Calculated properties

Task: estimate the r2SCAN result for an O atom (neighbours Ga at 1.80 Å (which has 4 O), Ga at 1.89 Å (3 O), Zn at 1.95 Å (4 O); 2.62 Å from the defect) at an O vacancy (charge +1; the missing O was bonded to 3 Ga; nearest metals Ga at 1.7 Å, Ga at 2.4 Å, Zn at 3.3 Å, Zn at 3.4 Å and Ga at 3.5 Å) in amorphous oxide of Ga and Zn in the atomic ratio 2:1 (remark: not checked against measurements; a learned potential made the glass; this form is never the stable one in HSE06).
Answer: Fermi contact coupling A_iso of ¹⁷O -62.6 MHz, ¹⁷O hyperfine coupling A_xx (smallest-magnitude principal value) -48.6 MHz, ¹⁷O hyperfine tensor eigenvalue of second-largest magnitude -49.2 MHz and ¹⁷O HFC tensor principal value of greatest magnitude -89.9 MHz

Q: What does r2SCAN give for an O atom (neighbours Ga at 1.89 Å (which has 5 O), Ga at 1.91 Å (3 O), Ga at 2.02 Å (5 O), Zn at 2.39 Å (5 O); 2.32 Å from the defect) at an O vacancy (charge +1; the missing O was bonded to 3 Ga; nearest metals Ga at 1.6 Å, Ga at 2.7 Å, Ga at 2.8 Å, Ga at 3.1 Å and Ga at 3.4 Å) in amorphous oxide of Ga and Zn in the atomic ratio 5:1 (remark: not checked against measurements; a learned potential made the glass; this form is never the stable one in HSE06)?
A: The Fermi contact coupling A_iso of ¹⁷O is -67.3 MHz, the ¹⁷O hyperfine coupling A_xx (smallest-magnitude principal value) is -56.8 MHz, the ¹⁷O hyperfine tensor eigenvalue of second-largest magnitude is -57.5 MHz and the ¹⁷O HFC tensor principal value of greatest magnitude is -87.7 MHz.

Task: estimate the r2SCAN result for an O atom (neighbours Zn at 2.09 Å (which has 4 O), In at 2.14 Å (3 O), In at 2.18 Å (6 O), In at 2.26 Å (6 O); 3.02 Å from the defect) at an O vacancy (charge +1; the missing O was bonded to 3 In; nearest metals In at 2.0 Å, In at 2.1 Å, In at 2.9 Å, In at 3.2 Å and In at 3.7 Å) in amorphous oxide of In and Zn in the atomic ratio 2:1 (remark: not checked against measurements; a learned potential made the glass; it may ionize in a larger cell; this form is never the stable one in HSE06).
Answer: Fermi contact coupling A_iso of ¹⁷O -49.8 MHz, ¹⁷O hyperfine coupling A_xx (smallest-magnitude principal value) -43.1 MHz, ¹⁷O hyperfine tensor eigenvalue of second-largest magnitude -43.4 MHz and ¹⁷O HFC tensor principal value of greatest magnitude -63.0 MHz

Q: What does r2SCAN give for an O atom (neighbours In at 2.06 Å (which has 5 O), In at 2.10 Å (4 O), In at 2.13 Å (6 O); 3.39 Å from the defect) at an O vacancy (charge +1; the missing O was bonded to 3 In and 1 Zn; nearest metals Zn at 1.9 Å, In at 2.1 Å, In at 2.4 Å, In at 2.7 Å and Zn at 3.6 Å) in amorphous InGaZnO_x (In/Ga/Zn molar ratio 1/1/2) (remark: not checked against measurements; a learned potential made the glass; it may ionize in a larger cell; this form is never the stable one in HSE06)?
A: The Fermi contact coupling A_iso of ¹⁷O is -52.8 MHz, the ¹⁷O hyperfine coupling A_xx (smallest-magnitude principal value) is -42.5 MHz, the ¹⁷O hyperfine tensor eigenvalue of second-largest magnitude is -42.8 MHz and the ¹⁷O HFC tensor principal value of greatest magnitude is -73.1 MHz.

Task: estimate the LAK on r2SCAN geometries result for an O atom (neighbours In at 2.04 Å (which has 5 O), In at 2.10 Å (5 O), In at 2.15 Å (6 O); 3.01 Å from the defect) at an O vacancy holding one H (charge 0; as H on metal; the missing O was bonded to 1 In and 2 Zn; nearest metals Zn at 1.3 Å, Zn at 2.1 Å, In at 2.1 Å, Ga at 3.1 Å and Zn at 3.7 Å) in reduced-density amorphous InGaZnO4 (ρ = 5.53 g cm⁻³) (remark: not checked against measurements; a learned potential made the glass; it may ionize in a larger cell; this form is never the stable one in HSE06).
Answer: Fermi contact coupling A_iso of ¹⁷O -56.9 MHz, ¹⁷O hyperfine coupling A_xx (smallest-magnitude principal value) -43.9 MHz, ¹⁷O hyperfine tensor eigenvalue of second-largest magnitude -44.0 MHz and ¹⁷O HFC tensor principal value of greatest magnitude -82.7 MHz

Task: estimate the r2SCAN result for an O atom (neighbours Zn at 1.97 Å (which has 4 O), Zn at 2.05 Å (4 O), In at 2.15 Å (4 O), In at 2.21 Å (6 O); 3.51 Å from the defect) at an O vacancy (charge +1; the missing O was bonded to 1 In and 3 Zn; nearest metals In at 1.9 Å, Zn at 2.0 Å, Zn at 2.1 Å, Zn at 2.3 Å and Zn at 3.4 Å) in amorphous oxide of In and Zn in the atomic ratio 1:3 (remark: not checked against measurements; a learned potential made the glass; it may ionize in a larger cell; this form is never the stable one in HSE06).
Answer: Fermi contact coupling A_iso of ¹⁷O -29.5 MHz, ¹⁷O hyperfine coupling A_xx (smallest-magnitude principal value) -23.1 MHz, ¹⁷O hyperfine tensor eigenvalue of second-largest magnitude -23.3 MHz and ¹⁷O HFC tensor principal value of greatest magnitude -42.1 MHz

Task: estimate the HSE06 on r2SCAN geometries result for an O atom (neighbours Ga at 1.82 Å (which has 3 O), Ga at 1.93 Å (5 O), Ga at 1.96 Å (6 O); 3.02 Å from the defect) at an O vacancy (charge +1; the missing O was bonded to 2 Ga; nearest metals Ga at 1.8 Å, Ga at 1.9 Å, Ga at 2.6 Å, Ga at 3.6 Å and Ga at 3.6 Å) in amorphous Ga2O3 (remark: not checked against measurements; a learned potential made the glass; the structure isn't a minimum in HSE06; this form is never the stable one in HSE06).
Answer: Fermi contact coupling A_iso of ¹⁷O -34.1 MHz, ¹⁷O hyperfine coupling A_xx (smallest-magnitude principal value) -13.6 MHz, ¹⁷O hyperfine tensor eigenvalue of second-largest magnitude -14.2 MHz and ¹⁷O HFC tensor principal value of greatest magnitude -74.6 MHz

Task: estimate the r2SCAN result for an O atom (neighbours Ga at 1.89 Å (which has 4 O), Ga at 1.91 Å (3 O), Ga at 2.02 Å (5 O); 3.48 Å from the defect) at an O vacancy (charge +1; the missing O was bonded to 3 Ga; nearest metals Ga at 2.0 Å, Ga at 2.0 Å, Ga at 2.4 Å, In at 3.4 Å and Ga at 3.7 Å) in amorphous oxide of In and Ga in the atomic ratio 1:1 (remark: not checked against measurements; a learned potential made the glass; it may ionize in a larger cell; this form is never the stable one in HSE06).
Answer: Fermi contact coupling A_iso of ¹⁷O -49.1 MHz, ¹⁷O hyperfine coupling A_xx (smallest-magnitude principal value) -41.0 MHz, ¹⁷O hyperfine tensor eigenvalue of second-largest magnitude -41.3 MHz and ¹⁷O HFC tensor principal value of greatest magnitude -65.0 MHz